r²SCAN + spin-orbit coupling predicts that holes in Sr3Ga2N4 [Pnna] has an absolute Seebeck coefficient S(T = 600 K) at doping level N = 1e+18 cm⁻³ of 811 uV/K, an absolute Seebeck coefficient S(T = 600 K) at doping level N = 1e+19 cm⁻³ of 613 uV/K, an absolute Seebeck coefficient S(T = 600 K) at doping level N = 1e+20 cm⁻³ of 415 uV/K and an absolute Seebeck coefficient S(T = 600 K) at doping level N = 1e+21 cm⁻³ of 217 uV/K.
HSE06 + spin-orbit coupling predicts that electron transport in trigonal Ba₃MgSi₂O₈ [P-3] has an absolute Seebeck coefficient S(T = 600 K) at doping level N = 1e+18 cm⁻³ of -668 uV/K, an absolute Seebeck coefficient S(T = 600 K) at doping level N = 1e+19 cm⁻³ of -470 uV/K, an absolute Seebeck coefficient S(T = 600 K) at doping level N = 1e+20 cm⁻³ of -276 uV/K and an absolute Seebeck coefficient S(T = 600 K) at doping level N = 1e+21 cm⁻³ of -99 uV/K.
r²SCAN + spin-orbit coupling predicts that electron transport in orthorhombic Ba₂Si₅N₈ [Pmn2₁] has an absolute Seebeck coefficient S(T = 600 K) at doping level N = 1e+18 cm⁻³ of -662 uV/K, an absolute Seebeck coefficient S(T = 600 K) at doping level N = 1e+19 cm⁻³ of -463 uV/K, an absolute Seebeck coefficient S(T = 600 K) at doping level N = 1e+20 cm⁻³ of -266 uV/K and an absolute Seebeck coefficient S(T = 600 K) at doping level N = 1e+21 cm⁻³ of -89 uV/K.
HSE06 + spin-orbit coupling predicts that free holes in cubic LiGaSi [F-43m] has an absolute Seebeck coefficient S(T = 600 K) at doping level N = 1e+18 cm⁻³ of 495 uV/K, an absolute Seebeck coefficient S(T = 600 K) at doping level N = 1e+19 cm⁻³ of 365 uV/K, an absolute Seebeck coefficient S(T = 600 K) at doping level N = 1e+20 cm⁻³ of 179 uV/K and an absolute Seebeck coefficient S(T = 600 K) at doping level N = 1e+21 cm⁻³ of 49 uV/K.